Simulation summary

## TiPt$_{4}$(100) surface (Imma), 7.9 Å film
vdW-DF-cx results
average DOS within approximately ±0.2 eV of the Fermi level: 0.768 states/eV per atom

## Au$_{3}$Sb$_{2}$, (0001)-oriented film, about 8 Å thick
v2-sregTM results
average DOS within approximately ±0.2 eV of the Fermi level: 0.461 states/eV per atom